PET-MAD-S 1.6 (machine-learned potential) predicts that W4N3 (Cmmm, no. 65) (remark: without LO-TO splitting) has an ω_max(Γ) of 611 cm⁻¹. MEAM (force field) predicts that Fe4Ni5 (I4/mmm, no. 139) (remark: without LO-TO splitting) has an ω_max(Γ) of 269 cm⁻¹.